{"compound": "hexagonal intermetallic Ni5Cu", "space_group": "P-6m2, No. 187", "method": "HSE06", "remark": "doubtful", "cell volume per atom [A^3/atom]": 11.5}
{"compound": "Ta3WB4", "space_group": "Cm", "system": "Cm order", "method": "PBEsol", "cell volume per atom [A^3/atom]": 10.9}
{"compound": "tetragonal thallium zinc fluoride Tl2ZnF4", "space_group": "I4/mmm, No. 139", "method": "LDA", "cell volume per atom [A^3/atom]": 15.6}
{"compound": "tetragonal molybdenum ruthenium germanide Mo5RuGe2", "space_group": "P-4m2, No. 115", "method": "HSE06", "cell volume per atom [A^3/atom]": 14.6}